Calculated properties

Sc1 Zn3 (space group Cmcm) | r²SCAN | DOS at EF: 0.41 per eV per atom
Sr2ScTaO6 (space group Fm-3m) | r²SCAN | average Bader charge of Sr: 1.64 e | average Bader charge of Sc: 2.10 e | average Bader charge of Ta: 3.00 e | average Bader charge of O: -1.40 e
La6CoIrSn2 (space group C2/m) | r²SCAN | Im ε_inter at ħω = 0.5 eV: 45 | Im ε_inter at ħω = 0.75 eV: 21 | Im ε_inter at ħω = 1 eV: 18 | Im ε_inter at ħω = 1.25 eV: 24 | Im ε_inter at ħω = 1.5 eV: 23 | Im ε_inter at ħω = 2 eV: 19
N1 S2 Sc4 (space group Cmmm) | r²SCAN | calculated energy gap: 0.00 eV
Ni(O2)2(SO4)2 (space group P-1) | r2SCAN+rVV10 | average Bader charge of Ni: 1.57 e | average Bader charge of S: 3.99 e | average Bader charge of O: -0.80 e
Hf4 N3 (space group R3m) | r²SCAN | average Bader charge of Hf: 1.50 e | average Bader charge of N: -1.95 e
C4H8Cl4O2Te (space group Cmcm) | r2SCAN + SOC | valence-band spin splitting: 0.00 meV | coefficient α of the SOC-induced valence-band spin splitting: 0.00 eV Å | spin-orbit-induced spin splitting in the conduction band: 0.00 meV | conduction-band spin-splitting constant α: 0.00 eV Å
LaMg5Pd2 (space group Immm) | r²SCAN | unscreened Drude plasma energy: 4.94 eV | lowest unscreened intraband plasma energy over electric-field directions: 4.44 eV | lowest bulk plasmon energy: 10.53 eV | plasmonic FOM (−Re ε/Im ε) at 633 nm: 1.3 | αs (opaque sample): 26 % | VLT (10 nm film): 36 %
nickel digermanide (NiGe2) (space group Fm-3m) | r²SCAN | average Bader charge of Ni: -0.33 e | average Bader charge of Ge: 0.16 e
Sr4GaAl (space group P4/mmm) | r²SCAN | ΔHf: -0.21 eV per atom
Ti2 Y1 (space group Cmcm) | r²SCAN | resistivity–mean free path product along the worst axis: 48.2 ×10⁻¹⁶ Ω m²
Cu2 Y1 Zr1 (space group P4/mmm) | r²SCAN | Vzz(Cu): -0.31 ×10²¹ V/m² | asymmetry parameter η of the Cu EFG tensor: 0.00 | Cu NQCC (absolute value): 1.65 MHz | frequency of the uppermost Cu NQR line: 0.824 MHz